According to PBEsol, Hg3Cd3SeTe5 [P3m1] has a Hill-averaged shear modulus GH of 13.23 GPa, a Hill Young's modulus EH of 35.94 GPa, an elastic constant C11 of 60.83 GPa, an elastic constant C12 of 36.35 GPa and an elastic constant C13 of 28.66 GPa. At the MACE-MPA-0 (machine-learned potential) level, Co3Ru7 [P-6m2] shows a Hill-averaged shear modulus GH of 166.2 GPa, a Hill Young's modulus EH of 416.1 GPa, an elastic constant C11 of 542.2 GPa, an elastic constant C12 of 168.3 GPa, an elastic constant C13 of 149.6 GPa and an elastic constant C33 of 500.4 GPa. At the MACE-MPA-0 (machine-learned potential) level, Ir10NbZr [C2/m] shows a Hill-averaged shear modulus GH of 175.2 GPa, a Hill Young's modulus EH of 446.7 GPa, a maximum phonon frequency at Γ (simulation cell) of 208.8 cm⁻¹, a formation energy referenced to the Cmmm phases of NbIr5 and ZrIr5 of 6.639 meV per atom, a ν (Hill average) of 0.275 and a longitudinal wave velocity of the polycrystalline aggregate of 5.416 km/s. At the MACE-MPA-0 (machine-learned potential) level, SnAl2Sr3O9 [P-3m1] shows a Hill-averaged shear modulus GH of 72.86 GPa, a Hill Young's modulus EH of 188.7 GPa, an elastic constant C11 of 255.0 GPa, an elastic constant C12 of 107.6 GPa, an elastic constant C13 of 104.3 GPa and an elastic constant C33 of 237.1 GPa. According to PET-OMat-S (machine-learned potential), Al12CoNi2 [C2/m] has a Hill-averaged shear modulus GH of 45.45 GPa, a Hill Young's modulus EH of 117.8 GPa, a maximum phonon frequency at Γ (simulation cell) of 392.6 cm⁻¹, a ν (Hill average) of 0.296, a longitudinal wave velocity of the polycrystalline aggregate of 6.580 km/s and a polycrystalline transverse sound velocity of 3.544 km/s. At the SevenNet-l3i5 (machine-learned potential) level, AuRh3Mn4Sb4 [P-43m] shows a Hill-averaged shear modulus GH of 22.24 GPa, a Hill Young's modulus EH of 62.07 GPa, a maximum phonon frequency at Γ (simulation cell) of 211.0 cm⁻¹, a formation energy referenced to the F-43m phases of MnRhSb and MnAuSb of -17.12 meV per atom, a ν (Hill average) of 0.395 and a longitudinal wave velocity of the polycrystalline aggregate of 3.878 km/s. According to PET-OMAD-S (machine-learned potential), RbBeI3 [C2/m] has a Hill-averaged shear modulus GH of 4.53 GPa, a Hill Young's modulus EH of 11.61 GPa, a ν (Hill average) of 0.282, a longitudinal wave velocity of the polycrystalline aggregate of 1.883 km/s, a polycrystalline transverse sound velocity of 1.037 km/s and a Debye characteristic temperature from elastic data of 102.8 K. At the PET-OMat-S (machine-learned potential) level, Zn2Cd3Se2Te3 [Imm2] shows a Hill-averaged shear modulus GH of 16.95 GPa, a Hill Young's modulus EH of 44.69 GPa, a ν (Hill average) of 0.318, a longitudinal wave velocity of the polycrystalline aggregate of 3.422 km/s, a polycrystalline transverse sound velocity of 1.767 km/s and a Debye characteristic temperature from elastic data of 187.8 K. At the SevenNet-l3i5 (machine-learned potential) level, ZnNaAsO4 [I-4] shows a Hill-averaged shear modulus GH of 16.54 GPa, a Hill Young's modulus EH of 43.23 GPa, an elastic constant C11 of 66.10 GPa, an elastic constant C12 of 30.78 GPa, an elastic constant C13 of 31.84 GPa and an elastic constant C33 of 35.46 GPa. According to PET-OMat-S (machine-learned potential), In3P2As [Pmm2] has a Hill-averaged shear modulus GH of 29.39 GPa, a Hill Young's modulus EH of 74.64 GPa, a ν (Hill average) of 0.270, a Vickers hardness HV from an empirical formula of 4.437 GPa, a longitudinal wave velocity of the polycrystalline aggregate of 4.386 km/s and a polycrystalline transverse sound velocity of 2.462 km/s. According to PET-MAD-S 1.6 (machine-learned potential), Mo4AlSi3Ge4 [Imm2] has a Hill-averaged shear modulus GH of 151.0 GPa, a Hill Young's modulus EH of 351.0 GPa, a maximum phonon frequency at Γ (simulation cell) of 364.2 cm⁻¹, a formation energy referenced to the I4mm phases of MoAlGe and MoSiGe of -12.43 meV per atom, a ν (Hill average) of 0.162 and a longitudinal wave velocity of the polycrystalline aggregate of 7.013 km/s. At the MACE-MPA-0 (machine-learned potential) level, InGaAl8N4P6 [Cm] shows a Hill-averaged shear modulus GH of 39.66 GPa, a Hill Young's modulus EH of 104.5 GPa, a maximum phonon frequency at Γ (simulation cell) of 652.6 cm⁻¹, a formation energy referenced to the R3m phases of InAl4N2P3 and GaAl4N2P3 of -4.728 meV per atom, a ν (Hill average) of 0.317 and a Vickers hardness HV from an empirical formula of 5.988 GPa. At the GFN1-xTB (tight binding) level, GaAl3P2As2 [I4/mmm] shows a Hill-averaged shear modulus GH of 38.53 GPa, a Hill Young's modulus EH of 100.4 GPa, a formation energy referenced to the P4/mmm phases of Al2PAs and Ga2PAs of -31.48 meV per atom, a ν (Hill average) of 0.303, a longitudinal wave velocity of the polycrystalline aggregate of 5.580 km/s and a polycrystalline transverse sound velocity of 2.968 km/s. According to PBEsol, HgAg2GeO2Te2 [C2] has a Hill-averaged shear modulus GH of 14.37 GPa, a Hill Young's modulus EH of 40.01 GPa, a maximum phonon frequency at Γ (simulation cell) of 674.3 cm⁻¹, a ν (Hill average) of 0.392, a longitudinal wave velocity of the polycrystalline aggregate of 3.249 km/s and a polycrystalline transverse sound velocity of 1.371 km/s. At the PBEsol level, GaAl4N3As2 [P1] shows a Hill-averaged shear modulus GH of 66.09 GPa, a Hill Young's modulus EH of 168.7 GPa, a maximum phonon frequency at Γ (simulation cell) of 628.6 cm⁻¹, a formation energy referenced to the C2 phases of Ga5N3As2 and Al5N3As2 of 18.83 meV per atom, a ν (Hill average) of 0.276 and a Vickers hardness HV from an empirical formula of 9.980 GPa. At the PET-MAD-S 1.6 (machine-learned potential) level, Pd2Nb10TiTa3 [Pmmm] shows a Hill-averaged shear modulus GH of 45.38 GPa, a Hill Young's modulus EH of 123.2 GPa, a maximum phonon frequency at Γ (simulation cell) of 219.2 cm⁻¹, a formation energy referenced to the I4/mmm phases of Ta2Nb5Pd and Ti2Nb5Pd of -1.284 meV per atom, a ν (Hill average) of 0.357 and a longitudinal wave velocity of the polycrystalline aggregate of 4.465 km/s. According to r²SCAN, ZnMgGe2P4 [I-4] has a Hill-averaged shear modulus GH of 43.13 GPa, a Hill Young's modulus EH of 109.2 GPa, an elastic constant C11 of 118.8 GPa, an elastic constant C12 of 55.87 GPa, an elastic constant C13 of 59.81 GPa and an elastic constant C33 of 113.2 GPa. According to MACE-MPA-0 (machine-learned potential), YLa2Mg [C2/m] has a Hill-averaged shear modulus GH of 20.88 GPa, a Hill Young's modulus EH of 51.64 GPa, an elastic constant C11 of 60.67 GPa, an elastic constant C12 of 9.97 GPa, an elastic constant C13 of 27.13 GPa and an elastic constant C33 of 44.06 GPa. According to MACE-MPA-0 (machine-learned potential), TlLiSSe [I212121] has a Hill-averaged shear modulus GH of 12.94 GPa, a Hill Young's modulus EH of 33.51 GPa and a ν (Hill average) of 0.295. At the PBEsol level, In4Sb3P [P-43m] shows a Hill-averaged shear modulus GH of 21.68 GPa, a Hill Young's modulus EH of 56.43 GPa, a maximum phonon frequency at Γ (simulation cell) of 273.4 cm⁻¹, a formation energy referenced to the F-43m phases of InP and InSb of 33.26 meV per atom, a ν (Hill average) of 0.301 and a Vickers hardness HV from an empirical formula of 3.273 GPa. At the PET-OMAD-S (machine-learned potential) level, PtY2Si [P21/m] shows a Hill-averaged shear modulus GH of 40.42 GPa, a Hill Young's modulus EH of 106.0 GPa, a ν (Hill average) of 0.311, a longitudinal wave velocity of the polycrystalline aggregate of 4.388 km/s, a polycrystalline transverse sound velocity of 2.298 km/s and a Debye characteristic temperature from elastic data of 274.1 K. According to PET-MAD-S 1.6 (machine-learned potential), Hf8C4N [R-3m] has a Hill-averaged shear modulus GH of 119.3 GPa, a Hill Young's modulus EH of 281.8 GPa, an elastic constant C11 of 332.5 GPa, an elastic constant C12 of 66.08 GPa, an elastic constant C13 of 54.77 GPa and an elastic constant C33 of 309.6 GPa. According to PET-MAD-S 1.6 (machine-learned potential), InCuAu3 [P21/c] has a Hill-averaged shear modulus GH of 11.36 GPa, a Hill Young's modulus EH of 32.88 GPa, a ν (Hill average) of 0.448, a longitudinal wave velocity of the polycrystalline aggregate of 2.847 km/s, a polycrystalline transverse sound velocity of 0.878 km/s and a Debye characteristic temperature from elastic data of 115.0 K. According to HSE12, BiSrLi [P4/nmm] has a Hill-averaged shear modulus GH of 23.36 GPa, a Hill Young's modulus EH of 56.41 GPa, an elastic constant C11 of 70.23 GPa, an elastic constant C12 of 12.06 GPa, an elastic constant C13 of 21.29 GPa and an elastic constant C33 of 43.03 GPa.